Formula	Symmetry	Functional	Plasma frequency [eV]	Rms Fermi velocity [×10⁵ m/s]	Resistivity times mean free path [×10⁻¹⁶ Ω m²]	Lowest plasma frequency [eV]	Highest plasma frequency [eV]	Resistivity times mean free path along best axis [×10⁻¹⁶ Ω m²]
Y4CuAt5	C2/m	r²SCAN+rVV10	0.98	1.99	107	0.75	1.19	78.0
Pr9Sb5O5	P4/n	r²SCAN+rVV10	2.04	3.95	50.5	1.06	2.38	38.2
Co2TaGa	P6_3/mmc	r²SCAN	1.77	2.41	42.8	1.70	1.80	41.4
Y5Sc3	Cmmm	r²SCAN	2.17	2.02	23.4	1.83	2.36	20.3
Fe4Ni15Pt	P4/mmm	r²SCAN	5.56	4.39	9.98	5.27	5.70	8.99
LaPd4Au2	I4/mmm	r²SCAN	4.03	5.49	18.1	3.81	4.44	14.7
Ca4Pd3Pt	P4/mmm	r²SCAN	3.69	6.04	23.8	3.67	3.72	22.7
SrTaS3	Pnma	r²SCAN	1.78	3.88	65.9	0.23	3.04	23.1
Sr2Sc2Si2O	I4/mmm	r²SCAN	0.54	3.18	668	0.24	0.64	504
Ba3SnN	P6_3/mmc	r²SCAN+rVV10	2.17	3.12	33.8	1.80	2.33	29.3
BaAu11In	C2/m	r²SCAN	4.66	7.75	18.6	3.91	5.27	15.0
Y5Pd2Sb	I4/mcm	r²SCAN	1.89	2.42	35.7	1.83	2.00	33.2